Computed values

We ran DFT-r2SCAN on the Hf-Ti-Pd compound HfTiPd (P4/mmm) and found that its ρλ along the worst axis is 18.9 ×10⁻¹⁶ Ω m².